* Ca2ZnNAs(010) slab (space group P2_1/m, No. 11), 7.6 Å film: DFT (r2SCAN) calculated bandgap energy 1.4 eV
* SnSiGe2 (space group Pm), neutral Ge-on-Sn antisite (next to 3 Ge and 1 Sn), 32-atom cell: LC-ωPBE calculated width of the largest electronic gap close to E_F 4.108 eV, calculated ε(lowest unoccupied) − ε(highest occupied) 4.108 eV
* WAs2 (space group C2/m, No. 12), Fe substitutional on W (FeW), 1 in 12: SG4 electronic density of states near the Fermi level (within about 0.4 eV) 0.407 states/eV per atom
* V4Fe3Co (space group P4/mmm, No. 123), neutral vanadium-on-Co antisite, 32-atom cell: DFT (r2SCAN) (remark: doubtful) average displacement of first-nearest-neighbor atoms away from the defect site 0.004 Å, maximum displacement of a host atom from its unrelaxed position 0.014 Å
* CuIn2PSe2(100) slab (space group I-4m2, No. 119), 10.3 Å film: DFT-PBEsol electron affinity 4.5 eV
* VCr(110) slab (space group Imma, No. 74), 7.0 Å film: PET-OMat-S (machine-learned potential) E_surf 3.1 J m⁻²
* NiPtBi2O8 (space group P2/m, No. 10), Sb substitutional on Bi (SbBi), 1 in 4: DFT (LDA) (remark: doubtful: it includes the strain energy of another functional's geometry) ΔE_sub -1.6 eV
* Pb3SnS3Se (space group R3m), (11-20) surface, 6.3 Å film: DFT-PBEsol (remark: doubtful: the cell's symmetry or starting geometry may have kept it from a lower structure) valence band maximum below the vacuum level 4.3 eV
* LaIr4B4(001) slab (space group P4_2/n, No. 86), 7.9 Å film: DFT-PBEsol electronic density of states near the Fermi level (within about 0.2 eV) 0.426 states/eV per atom
* YScGa2N4 (space group P2/m, No. 10), neutral interstitial F atom (F_i), 32-atom cell, from the pure elements: DFT-PBEsol E_form -0.7 eV
* Ti4AuC2Sb(11-20) slab (space group P-6m2, No. 187), 6.2 Å film: DFT (r2SCAN) vacuum work function 3.7 eV
* Cu2Zn3 (space group Fdd2), (100) surface, 6.5 Å film: hybrid DFT (HSE06) (remark: doubtful: it includes the strain energy of another functional's geometry) E_surf 0.9 J m⁻²